DFT results

Rh(111) bearing 1.0 terrace F per nm², etch step *RhF3 + *F → RhF4(g) (the Rh is an adatom, and takes F from the terrace), 0.99 nm² surface cell | RPBE//r2SCAN+rVV10 (remark: not checked against measurements; its electronic state is in doubt; r2SCAN+rVV10's magnetism here may be an artefact; the initial surface has a lower form) | E_rxn to the adsorbed product state -0.01 eV | ΔE_reaction (product adsorbed, most stable form found) -0.17 eV
the reaction MoOI4* → MoOI3* + I* on Si-terminated Mo5Si3(110) | optB88-vdW//rev-vdW-DF2 (remark: this method puts whole depositions too far uphill) | ΔE of reaction with adsorbates at infinite separation -1.29 eV